Crystal & Symmetry & Theory & Enthalpy of mixing ΔH$_{mix}$ from the Fm$\bar{3}$m end members KF and RbF [meV per atom] \\
\hline
KRb5F6 & C2/m & DFT-r2SCAN & 3.660 \\